First-principles data

GeSi2O6 (C222) (+1% biaxial strain in the (010) plane) was studied in SevenNet-l3i5 (machine-learned potential), where its energy relative to the unstrained cell equals 1.629 meV/atom and its mean in-plane stress, positive in tension equals 1.758 GPa.

YLaCl6 (P-6) was studied in PET-OMat-S+D3(BJ) (machine-learned potential), where its volume equals 25 Å³ per atom.

Within r2SCAN+D3(BJ), Sb4S3Se3 (P2_1/m) (+1% biaxial strain in the (001) plane, other dimensions held) is found to have a hole mass (harmonic mean over directions) of 0.941 m_e, an energy relative to the unstrained cell of 1.298 meV/atom and a mean in-plane stress, positive in tension of 0.858 GPa.

Within PBEsol, chalcopyrite ZnSiAs2 (I-42d) is found to have a volume of 21 Å³ per atom.